{"compound": "α-cristobalite SiO₂(101) surface with 4.9 single silanol groups per nm²", "system": "band of the symmetric Si-O stretch of O bonded to two Si (mixed with the symmetric Si-O stretch of O bonded to C and Si; skeletal bend at Si bonded to four O; one mode per cell) at the reacting site after the step O-H* + Si(nPr)(OMe)3 → O-Si(OMe)3* + C3H8, 1.6 nm² per periodic cell", "method": "r2SCAN+rVV10", "remark": "not checked against measurements; the product may have lower forms", "integrated IR absorption intensity per cell, polarised along the surface normal [km/mol]": 4.5}